{"compound": "Y5ScCu4", "space_group": "P4/mmm", "system": "(110) surface, 4.8 Å film", "method": "HISS", "remark": "doubtful: it includes the strain energy of another functional's geometry", "surface energy γ [J m-2]": 1.02}
{"compound": "Mg2SSe", "space_group": "#59", "system": "(010) face, 10.6 Å thick layer", "method": "DFT-PBEsol", "surface energy γ [J m-2]": 0.43}
{"compound": "HfRuSi", "space_group": "#62", "system": "(010) face, 6.1 Å thick layer", "method": "vdW-DF-cx", "remark": "doubtful: it includes the strain energy of another functional's geometry", "surface energy γ [J m-2]": 2.83}
{"compound": "C2TaW", "space_group": "#187", "system": "(11-20) face, 4.4 Å thick layer", "method": "DFT-HSE06", "remark": "doubtful: it includes the strain energy of another functional's geometry", "surface energy γ [J m-2]": 3.50}
{"compound": "SrSn5Te6", "space_group": "C2/m", "system": "(010) surface, 13.5 Å film", "method": "DFT-HSE06", "remark": "doubtful: it includes the strain energy of another functional's geometry", "surface energy γ [J m-2]": 0.25}
{"compound": "K2PbSe4Sn2", "space_group": "#12", "system": "(010) face, 6.2 Å thick layer", "method": "DFT-HSE06", "surface energy γ [J m-2]": 0.30}
{"compound": "MnCoNi2", "space_group": "I4/mmm", "system": "(100) surface, 3.5 Å film", "method": "DFT-r2SCAN", "remark": "doubtful: it includes the strain energy of another functional's geometry", "surface energy γ [J m-2]": 2.03}
{"compound": "AuInPd", "space_group": "#166", "system": "(11-20) face, 4.4 Å thick layer", "method": "DFT-PBEsol", "surface energy γ [J m-2]": 0.89}
{"compound": "Ca2SrTe3", "space_group": "#164", "system": "(11-20) face, 13.6 Å thick layer", "method": "DFT (LDA)", "remark": "doubtful: it includes the strain energy of another functional's geometry", "surface energy γ [J m-2]": 0.77}
{"compound": "IrPd3", "space_group": "#139", "system": "(100) face, 7.8 Å thick layer", "method": "DFT-PBEsol", "surface energy γ [J m-2]": 2.16}
{"compound": "Ca2AgCu2", "space_group": "C2/c", "system": "(010) surface, 8.4 Å film", "method": "DFT-PBEsol", "surface energy γ [J m-2]": 0.88}
{"compound": "Ca5S4Se", "space_group": "#12", "system": "(110) face, 7.6 Å thick layer", "method": "DFT-HSE06", "surface energy γ [J m-2]": 1.06}
{"compound": "MoTaW2", "space_group": "#71", "system": "(010) face, 6.7 Å thick layer", "method": "PET-OMat-S (machine-learned potential)", "surface energy γ [J m-2]": 3.02}
{"compound": "CaGa2La2Ni4", "space_group": "#12", "system": "(001) face, 8.0 Å thick layer", "method": "DFT-r2SCAN", "surface energy γ [J m-2]": 1.03}
{"compound": "MoNiPdPt", "space_group": "#99", "system": "(110) face, 7.7 Å thick layer", "method": "HISS+SOC", "remark": "doubtful: it includes the strain energy of another functional's geometry", "surface energy γ [J m-2]": 2.36}
{"compound": "Cd3Se2Te", "space_group": "#9", "system": "(010) face, 11.4 Å thick layer", "method": "PET-OMat-S (machine-learned potential)", "surface energy γ [J m-2]": 0.21}